{"compound": "MgZr2ON2", "space_group": "I4/mmm", "method": "DFT (PBEsol)", "phonon-limited resistivity at 300 K along the best direction [μΩ cm]": 11.46, "ratio of the highest to the lowest resistivity by direction": 42.92, "resistivity at 300 K of a square wire 8 nm wide [μΩ cm]": 21.2}
{"compound": "LiAg2", "space_group": "I4/mmm", "method": "DFT (PBEsol)", "phonon-limited resistivity at 300 K along the best direction [μΩ cm]": 3.31, "ratio of the highest to the lowest resistivity by direction": 1.95, "phonon-limited resistivity at 77 K by Ziman's formula [μΩ cm]": 0.67, "rise of the phonon-limited resistivity with temperature at 300 K [% per K]": 0.37, "Drude lifetime of the electrons at 300 K [fs]": 19.7, "plasma energy in PBEsol [eV]": 7.93}
{"compound": "InPb", "space_group": "P4/nmm", "method": "DFT (r2SCAN)", "phonon-limited resistivity at 300 K along the best direction [μΩ cm]": 24.22, "ratio of the highest to the lowest resistivity by direction": 1.30, "phonon-limited resistivity at 77 K by Ziman's formula in r2SCAN [μΩ cm]": 6.38, "rise of the phonon-limited resistivity with temperature at 300 K in r2SCAN [% per K]": 0.34, "Drude lifetime of the electrons at 300 K in r2SCAN [fs]": 2.7, "plasma energy in r2SCAN [eV]": 8.36}
{"compound": "LaMgSn", "space_group": "I4/mmm", "method": "DFT (PBEsol)", "phonon-limited resistivity at 300 K along the best direction [μΩ cm]": 52.96, "ratio of the highest to the lowest resistivity by direction": 1.71, "phonon-limited resistivity at 77 K by Ziman's formula [μΩ cm]": 11.59, "rise of the phonon-limited resistivity with temperature at 300 K [% per K]": 0.35, "Drude lifetime of the electrons at 300 K [fs]": 12.2, "plasma energy in PBEsol [eV]": 2.56}
{"compound": "SrCaN", "space_group": "R3m", "method": "DFT (r2SCAN)", "phonon-limited resistivity at 300 K along the best direction [μΩ cm]": 6.68, "ratio of the highest to the lowest resistivity by direction": 18.23, "phonon-limited resistivity at 77 K by Ziman's formula in r2SCAN [μΩ cm]": 1.11, "rise of the phonon-limited resistivity with temperature at 300 K in r2SCAN [% per K]": 0.40, "Drude lifetime of the electrons at 300 K in r2SCAN [fs]": 68.1, "plasma energy in r2SCAN [eV]": 2.72}
{"compound": "ScBi", "space_group": "P6_3/mmc", "method": "DFT (PBEsol)", "phonon-limited resistivity at 300 K along the best direction [μΩ cm]": 18.56, "ratio of the highest to the lowest resistivity by direction": 1.45, "phonon-limited resistivity at 77 K by Ziman's formula [μΩ cm]": 3.12, "rise of the phonon-limited resistivity with temperature at 300 K [% per K]": 0.36, "Drude lifetime of the electrons at 300 K [fs]": 34.9, "plasma energy in PBEsol [eV]": 2.60}
{"compound": "V3IrB4", "space_group": "I-4m2", "method": "DFT (PBEsol)", "phonon-limited resistivity at 300 K along the best direction [μΩ cm]": 36.73, "ratio of the highest to the lowest resistivity by direction": 1.56, "phonon-limited resistivity at 77 K by Ziman's formula [μΩ cm]": 7.18, "rise of the phonon-limited resistivity with temperature at 300 K [% per K]": 0.38, "Drude lifetime of the electrons at 300 K [fs]": 8.2, "plasma energy in PBEsol [eV]": 3.77}
{"compound": "V2CP MAX phase", "space_group": "P63/mmc", "method": "DFT (PBEsol)", "phonon-limited resistivity at 300 K along the best direction [μΩ cm]": 15.56, "ratio of the highest to the lowest resistivity by direction": 1.36, "phonon-limited resistivity at 77 K by Ziman's formula [μΩ cm]": 1.04, "rise of the phonon-limited resistivity with temperature at 300 K [% per K]": 0.46, "Drude lifetime of the electrons at 300 K [fs]": 14.7, "plasma energy in PBEsol [eV]": 4.20}